[harmonic transition-state theory on rev-vdW-DF2] RhF* → Rh* + F* on the Al,Rh-terminated (110) face of RhAl (remark: this method missed its lab check on barriers): log10 of the forward rate constant in s⁻¹ at 200 °C = 8.3, log10 of the forward rate constant in s⁻¹ at 300 °C = 9.0, log10 of the forward rate constant in s⁻¹ at 400 °C = 9.6, log10 of the reverse rate constant in s⁻¹ at 300 °C, per site at unit coverages = 4.0